compound; symmetry; case; experimental value; functional; remark; conduction-band effective mass [m₀]
Na₂CuF₄; P2₁/c; biaxial ε∥ = +0.75%, (100) plane; -; PBEsol; doubtful; 4.32
PbAs₂S₄; Pnma; -; -; LDA; -; 0.25
Ti₂SnO₆; C2; ε_biax = +2% in the (001) plane, all other strains zero; -; PBEsol; doubtful; 1.59
GaAlN₂; Pmn2₁; +2.4% [100] uniaxial strain; -; LDA; -; 0.25
SnGeSi₁₀; Cm; biaxial ε∥ = -1%, (100) plane; -; PBE; -; 0.27
Cd₄GeSiO₈; P3m1; -; -; LDA; -; 0.25
GeMoN₂F₄; Amm2; -; -; PW91; doubtful; 3.86
Cd₇HgTe₈; Cm; -; -; PBEsol+D3; -; 0.05
LaGaB₂O₆; R3; -; -; r2SCAN+rVV10; -; 0.65
Hf₂GeSiO₈; I4̄; -; -; PBEsol; -; 1.23
ZnO; P4₂/mnm; biaxial ε∥ = +3%, (001) plane; unstrained ZnO (phase not stated): electron mass = 0.24 m_e (single crystal, bare mass, above LO phonon frequency, Faraday effect); PBEsol; -; 0.14
NaScF4; P-6; -; -; LDA; -; 8.07
Pb₃Ti₂SnO₉; Cm; -; -; BLYP; -; 1.13
InGaAl₂P₄; Pm; +0.75% [010] uniaxial strain; -; r2SCAN; -; 0.29
InS; -; nanosheet; -; PBE+D2; -; 0.24
PbSi₃C₄; Amm2; -; -; PBEsol; -; 0.30
Hf₂IrAgSn₂; R3m; +1.6% [11̄00] uniaxial strain; -; LDA; doubtful; 0.43
LiAsO₃; R3̄c; -; -; mBJ; -; 0.62
BiCl3; -; sheet, -0.8% uniaxial strain in its plane, at right angles to a shortest lattice vector; -; revPBE; -; 0.83
HfGeO4; P-421m; +2.4% biaxial strain in the (001) plane, other dimensions held; -; PBEsol; -; 0.38
W2MoS4Se2; P3m1; +2% uniaxial strain along [0001]; -; GFN1-xTB (tight binding); -; 0.84
HfGeSi₂O₈; I4̄; -; -; PBEsol; -; 0.42
ScLuAl₂O₆; Pmma; P = 6 GPa; -; PBE; -; 1.52
Ag2SnBr6; Fm-3m; -; -; r2SCAN; -; 0.48
ZnTiCSe; R3m; -; -; r2SCAN; -; 0.96
MgLaScO₄; I4mm; -; -; SCAN; -; 0.64
Mo4SSe7; Pm; -; -; GFN1-xTB (tight binding); doubtful: it relaxed to a cell whose proportions differ from the given one's by over 8%; 1.01
CsBa2PI2; P-6m2; +1.12% shear strain between [0001] and [11-20]; -; optB86b-vdW; -; 0.40
Rb₂CuSbCl₆; Fm3̄m; -; -; optB88-vdW; -; 0.36
Na₄SSe; Amm2; -; -; PW91; -; 0.23
P2WO8; Pnnm; -; -; PBE; -; 1.04
Sr₂InTaN₄; C2/m; -; -; PBE; -; 0.32